Formula  Space group  Functional  Remark  Alloy formation enthalpy from the Imm2 parent compounds SbSe and SbS [meV/atom]
S$_{5}$Sb$_{6}$Se  P1, No. 1  PET-MAD-S 1.6 (machine-learned potential)  doubtful: it includes the strain energy of another functional's geometry  1.471